Ni2Cu3 in R-3m, +3% uniaxial strain along [0001], other dimensions held; PBEsol; average nearest-neighbour interatomic distance 2.481 angstrom; minimum first-shell coordination distance d_min of Cu 2.481 angstrom; maximum distance from Cu to its first-shell neighbors 2.581 angstrom
NbSe2, sheet, -1.2% biaxial strain in its plane; PBEsol; average nearest-neighbour interatomic distance 2.579 angstrom; z_max − z_min of the atomic positions 3.374 angstrom; minimum first-shell coordination distance d_min of Nb 2.579 angstrom; maximum distance from Nb to its first-shell neighbors 2.579 angstrom
MoWHf2N4 in P4mm, on the lattice of Hf2ZrMoN4; PBE; average nearest-neighbour interatomic distance 2.156 angstrom; mean bond length between the W site and its 6 nearest neighbours 2.263 angstrom
Al3ScO6 in Cm, on the lattice of ScGa3O6; r2SCAN; average nearest-neighbour interatomic distance 1.815 angstrom; mean first-shell distance at the Al site 1.866 angstrom
Al5Cu2Ag5 in P3m1, +3% shear strain between [1-100] and [11-20]; rev-vdW-DF2; average nearest-neighbour interatomic distance 2.721 angstrom; minimum first-shell coordination distance d_min of Cu 2.535 angstrom; maximum distance from Cu to its first-shell neighbors 2.898 angstrom
MgSr in Pm-3m, on the lattice of SrHg; PBE; average nearest-neighbour interatomic distance 3.481 angstrom; mean bond length between the Mg site and its 8 nearest neighbours 3.481 angstrom
arsenic triiodide (AsI3) in R-3, at 4 GPa; r2SCAN+D3(BJ) (remark: doubtful); average nearest-neighbour interatomic distance 2.779 angstrom; minimum first-shell coordination distance d_min of As 2.779 angstrom; maximum distance from As to its first-shell neighbors 2.855 angstrom
Ag5PS4Cl2 in Amm2, +3.38% shear strain between [001] and [100]; PBEsol; average nearest-neighbour interatomic distance 2.317 angstrom; minimum first-shell coordination distance d_min of P 2.074 angstrom; maximum distance from P to its first-shell neighbors 2.080 angstrom
Ga2TeSe in R3m; PBE+D3(BJ); average nearest-neighbour interatomic distance 2.512 angstrom; cell length a 3.936 angstrom; unit-cell parameter c 24.16 angstrom; mean bond length between the Ga site and its 4 nearest neighbours 2.548 angstrom
hexagonal sodium antimonide in P63/mmc, +2.4% biaxial strain in the (11-20) plane, other dimensions held; PBEsol; average nearest-neighbour interatomic distance 3.150 angstrom; minimum first-shell coordination distance d_min of Na 3.091 angstrom; maximum distance from Na to its first-shell neighbors 3.564 angstrom
Al2PAs in P3m1, -3% uniaxial strain along [0001], other dimensions held; PBEsol; average nearest-neighbour interatomic distance 2.367 angstrom; minimum first-shell coordination distance d_min of Al 2.340 angstrom; maximum distance from Al to its first-shell neighbors 2.422 angstrom
Ge2InSbTe5 in Cm, +4.5% biaxial strain in the (100) plane, other dimensions held; PBE; average nearest-neighbour interatomic distance 2.808 angstrom; minimum first-shell coordination distance d_min of Ge 2.743 angstrom; maximum distance from Ge to its first-shell neighbors 3.566 angstrom
Sn4CuAs3 in P-6m2, on the lattice of CuCd4As3; PBEsol; average nearest-neighbour interatomic distance 2.663 angstrom; mean first-shell distance at the Sn site 2.980 angstrom
BST50 (BaSrTi2O6) in Cm, +1.5% shear strain between [100] and [010]; r2SCAN; average nearest-neighbour interatomic distance 2.069 angstrom; minimum first-shell coordination distance d_min of O 1.878 angstrom; maximum distance from O to its first-shell neighbors 2.122 angstrom
Zr2LaKO6 in I-42m, +4.5% biaxial strain in the (100) plane, other dimensions held; PBEsol; average nearest-neighbour interatomic distance 2.250 angstrom; minimum first-shell coordination distance d_min of O 2.126 angstrom; maximum distance from O to its first-shell neighbors 2.210 angstrom
MoWS3Te in P3m1, +1.5% shear strain between [1-100] and [0001]; PBE+D3(BJ); average nearest-neighbour interatomic distance 2.460 angstrom; minimum first-shell coordination distance d_min of Mo 2.396 angstrom; maximum distance from Mo to its first-shell neighbors 2.702 angstrom
AgAsS2 in R-3, +2% biaxial strain in the (0001) plane, other dimensions held; PBEsol; average nearest-neighbour interatomic distance 2.347 angstrom; minimum first-shell coordination distance d_min of Ag 2.569 angstrom; maximum distance from Ag to its first-shell neighbors 2.731 angstrom
SnTiSe4 in P2/m, on the lattice of ZrSnSe4; PBE+D3(BJ); average nearest-neighbour interatomic distance 2.619 angstrom; mean bond length between the Ti site and its 6 nearest neighbours 2.598 angstrom
AlPNAs in P-6m2, on the lattice of AlBNAs; PBE+D3(BJ); average nearest-neighbour interatomic distance 1.878 angstrom; mean bond length between the P site and its 3 nearest neighbours 1.878 angstrom
tetragonal InTe in I4/mcm, +6.75% shear strain between [001] and [100]; r2SCAN; average nearest-neighbour interatomic distance 3.003 angstrom; minimum first-shell coordination distance d_min of In 2.826 angstrom; maximum distance from In to its first-shell neighbors 3.758 angstrom
InGa3Se4 in P3m1, on the lattice of InGa3S4; PBE+D3(BJ); average nearest-neighbour interatomic distance 2.459 angstrom; mean bond length between the Se site and its 3 nearest neighbours 2.468 angstrom
vanadium disulfide (VS2), 2D form, +0.8% biaxial strain in its plane; PBEsol; average nearest-neighbour interatomic distance 2.336 angstrom; z_max − z_min of the atomic positions 2.931 angstrom; minimum first-shell coordination distance d_min of V 2.336 angstrom; maximum distance from V to its first-shell neighbors 2.336 angstrom
NbBiS2Se2, 2D form, +4.5% biaxial strain in its plane; PBEsol; average nearest-neighbour interatomic distance 2.529 angstrom; z_max − z_min of the atomic positions 3.016 angstrom; minimum first-shell coordination distance d_min of Se 2.729 angstrom; maximum distance from Se to its first-shell neighbors 2.900 angstrom
Zn7S4Se3 in R3m, +1.5% biaxial strain in the (0001) plane, other dimensions held; PBEsol; average nearest-neighbour interatomic distance 2.370 angstrom; minimum first-shell coordination distance d_min of Se 2.429 angstrom; maximum distance from Se to its first-shell neighbors 2.462 angstrom